Computed values

scheelite SrWO4 (I41/a); HSE06; ΔEf -2.7 eV per atom; vs lab value: formation enthalpy -1639.7 kJ/mol (tetragonal, 298 K)
MnIr3 intermetallic (Pm-3m); PBE; ΔEf -0.2 eV per atom
LaTeI (Pnma); PBE; ΔEf -1.5 eV per atom
sodium manganese fluoride (NaMnF4) (I-42m); r2SCAN+U+rVV10; ΔEf -2.9 eV per atom
BaLu2Te4 (C2/m); r2SCAN+rVV10; ΔEf -1.7 eV per atom
Na3CrCl6 (P-31c); r2SCAN; ΔEf -1.9 eV per atom; vs lab value: formation enthalpy -415.7 kcal/mol
Li4SmHg3 intermetallic (Cmcm); r2SCAN; ΔEf -0.3 eV per atom
cesium magnesium palladium fluoride (Cs2MgPdF6) (I4/mmm); r2SCAN+rVV10; ΔEf -2.8 eV per atom
lithium platinum oxide (LiPt2O3) (R-3m); r2SCAN; ΔEf -0.8 eV per atom
manganese beryllium silicide (Mn2BeSi3) (I41md); r2SCAN; ΔEf -0.3 eV per atom
Ni11Zn intermetallic (C2/m); r2SCAN; ΔEf 0.0 eV per atom
HfTaO3N (P21); HSE06; ΔEf -2.7 eV per atom